We ran PBEsol on Li2ZrWO6 in R3 (-1.5% biaxial strain in the (0001) plane, other dimensions held) (remark: doubtful: the result may have an error that comes from the set-up or the analysis) and found that its mean electron effective mass is 1.20 m_e. When ZrGeO4 in P4/nbm is calculated with PBEsol, the mean electron effective mass is 0.98 m_e. When Tl3AsS3 in R3m (+6.75% shear strain between [0001] and [11-20]) is calculated with PBE, the mean electron effective mass is 0.33 m_e. We ran r2SCAN on SnCdSe2 in R3m and found that its mean electron effective mass is 0.18 m_e.